We ran LDA on triclinic C18H12Br4 [P-1, triclinic] and found that its calculated bandgap is 1.29 eV.

We ran B1WC on rhombohedral TiSn2S3Se3 [R3, rhombohedral] and found that its calculated bandgap is 0.86 eV.

We ran BLYP on Ta3Ti2W3 [Immm] and found that its density of electronic states g(E) within roughly 0.2 eV on either side of the Fermi level is 1.074 states/eV per atom.

We ran HSE06 on tetragonal Ba2AgLiTe2F2 [P-4m2, tetragonal] (shear strain of +6.75% between the [001] and [100] directions) and found that its calculated bandgap is 2.91 eV.

When rhombohedral Sc3Co4Hg [R-3m, rhombohedral] is calculated with SevenNet-0 (machine-learned potential), the frequency of the lowest Γ-point optical mode (negative values denote imaginary frequencies) is 66.74 cm^-1.

When La6Al2NO [Fm-3m] (-1% biaxial strain in the (110) plane) is calculated with r2SCAN, the energy relative to the unstrained structure is 2.370 meV per atom and the ⟨σ_∥⟩ (tension positive) is -1.437 GPa.

When tetragonal BeZnSi2As4 [I-42m, tetragonal] is calculated with PBEsol+D3, the atomic volume is 19.6 A^3/atom.

We ran r2SCAN on rhombohedral WCo4NiSi9 [R3m, rhombohedral] (uniaxial strain ∥ [1-100]: -1.2%) and found that its average strain perpendicular to the loading direction is 0.364 %.

We ran LDA on cubic MnGa4 [Im-3m, cubic] (biaxially strained by +2% in the (110) plane, cell otherwise fixed) (remark: not the ground state) and found that its energy relative to the unstrained structure is 10.73 meV per atom and its ⟨σ_∥⟩ (tension positive) is 5.068 GPa.

When triclinic K2CaTiSe4 [P-1, triclinic] (P-1 configuration) is calculated with PBEsol, the reciprocal of the direction-averaged inverse hole effective mass is 0.457 m_0 and the relative energy vs. P2/m ordering is -23.95 meV per atom.

We ran r2SCAN on Gd3Ag3Si2Ge [P-62m] and found that its total magnetic moment per atom is 2.35 μB/atom.

When monoclinic CrV3P4 [Pm, monoclinic] (biaxially strained by -1% in the (001) plane) is calculated with PBEsol+DMFT, the calculated bandgap is 0.00 eV.

We ran SevenNet-l3i5+D3(BJ) (machine-learned potential) on triclinic As2SO2 [P1, triclinic] (P1-ordered, unlike-pair fraction 44%) and found that its E_form is -0.82 eV per atom.

We ran PBEsol on tetragonal CrCu2 [I4/mmm, tetragonal] (remark: not the ground state; doubtful) and found that its E_form is 0.23 eV per atom.

We ran evGW@r2SCAN on monoclinic ordered Sn0.5Si2.5N4 [Pm, monoclinic] (shear strain of +6.75% between the [010] and [001] directions) and found that its strong-absorption onset (α = 10 μm⁻¹) is 6.403 eV, its reflectivity at 589 nm is 10.40 %, its optical constant n at 589 nm is 1.952, its k at 589 nm is 0.000, its optical constant n at 193 nm is 2.350 and its k at 193 nm is 0.155.

When monoclinic Sc2In2Al3N7 [Cm, monoclinic] (uniaxial strain ∥ [010]: -0.8%) is calculated with HSE06, the calculated lowest direct bandgap is 3.463 eV.